Calculated properties

* SnInCu2 (Pmm2): DFT (r2SCAN) DOS at the Fermi level (SOC included) 0.38 per eV per atom
* RhPd3Te6 (R3): DFT (r2SCAN) DOS at the Fermi level (SOC included) 0.55 per eV per atom
* ScHfGa6 (P4/mmm): DFT (r2SCAN) DOS at the Fermi level (SOC included) 0.26 per eV per atom
* La3Pt2Au3 (Cmcm): DFT (r2SCAN) DOS at the Fermi level (SOC included) 0.49 per eV per atom
* Sr2Rh4SbAs3 (P-4m2): DFT (r2SCAN) DOS at the Fermi level (SOC included) 0.53 per eV per atom
* Pt4Ni4Mo (I4/mmm): DFT (r2SCAN) DOS at the Fermi level (SOC included) 1.15 per eV per atom
* PdIr2Mg6 (P-3m1): DFT (r2SCAN) DOS at the Fermi level (SOC included) 0.23 per eV per atom
* Pt5Ag4 (I4/mmm): DFT (r2SCAN) DOS at the Fermi level (SOC included) 0.55 per eV per atom
* Y3NiPt2Pb3 (P-62m): DFT (r2SCAN) DOS at the Fermi level (SOC included) 0.40 per eV per atom
* Be3Pt4Ta (P4/mmm): DFT (r2SCAN) DOS at the Fermi level (SOC included) 0.28 per eV per atom, SOC-corrected cohesive energy 5.69 eV/atom
* SnPd9Zr2 (P4/mmm): DFT (r2SCAN) DOS at the Fermi level (SOC included) 0.17 per eV per atom
* LaSb2P (Pm): r2SCAN+rVV10 DOS at the Fermi level (SOC included) 0.012 per eV per atom
* HfCuBi2S5 (Cmc21): r2SCAN+rVV10 DOS at the Fermi level (SOC included) 0.20 per eV per atom
* Ga3AuAg4 (I4/mmm): DFT (r2SCAN) DOS at the Fermi level (SOC included) 0.30 per eV per atom
* Hf2Ni3Si4 (Cmce): DFT (r2SCAN) DOS at the Fermi level (SOC included) 0.33 per eV per atom, SOC-corrected cohesive energy 5.68 eV/atom
* InPdU (P-62m): DFT (r2SCAN) DOS at the Fermi level (SOC included) 0.88 per eV per atom
* La2Ir3PtSi4 (P-4m2): DFT (r2SCAN) DOS at the Fermi level (SOC included) 0.49 per eV per atom, SOC-corrected cohesive energy 6.15 eV/atom
* PdI2Br (Pmmn): r2SCAN+rVV10 DOS at the Fermi level (SOC included) 0.75 per eV per atom
* ThCeKTe6 (Amm2): r2SCAN+rVV10 DOS at the Fermi level (SOC included) 0.41 per eV per atom
* In4AuPtSr2 (Amm2): DFT (r2SCAN) DOS at the Fermi level (SOC included) 0.40 per eV per atom
* Sn2BaP2 (R-3m): r2SCAN+rVV10 DOS at the Fermi level (SOC included) 0.014 per eV per atom
* Ta2NiPt (P4mm): DFT (r2SCAN) DOS at the Fermi level (SOC included) 0.45 per eV per atom, SOC-corrected cohesive energy 6.66 eV/atom
* SnRh6Mg5 (Cmmm): DFT (r2SCAN) DOS at the Fermi level (SOC included) 0.35 per eV per atom
* SnPb3Se4 (P4/mmm): r2SCAN+rVV10 DOS at the Fermi level (SOC included) 0.006 per eV per atom